Calculated properties

With r²SCAN, we obtain for Al2Tl4Mg2Ca (C2/m) (remark: doubtful: the cell and its end members may not have kept one structure) a ΔH_mix relative to Ca3Tl4Al2 (C2/m) and Mg3Tl4Al2 (C2/m) of 2.062 meV/atom.
Calculations on Ca2MgTl4Al2 (C2/m) with PBEsol (remark: doubtful: the cell and its end members may not have kept one structure) yield a ΔH_mix relative to Ca3Tl4Al2 (C2/m) and Mg3Tl4Al2 (C2/m) of -11.86 meV/atom.